Computed values

formula & space group & system & theory & theoretical band gap [eV] \\
\hline
monoclinic Cl3 Cr1 Rb1 & #14 & - & r²SCAN+U+rVV10 & 1.93 \\
orthorhombic K1 Mn1 O2 & #31 & - & PBE0 & 4.64 \\
tetragonal Co3 Fe11 Ir2 & #123 & - & r2SCAN & 0.00 \\
Be7B11 & C222 & - & PBE & 0.00 \\
orthorhombic F4 In1 Li1 & #60 & - & r2SCAN & 5.17 \\
rhombohedral S5 Sc3 U1 Zr1 & #160 & - & r²SCAN+rVV10 & 0.00 \\
tetragonal As1 K1 Na2 S4 & #121 & - & HSEsol & 3.13 \\
rhombohedral Bi1 Hf1 S6 Ta1 & #146 & start: r²SCAN & GW (G0W0 from r²SCAN) & 2.11 \\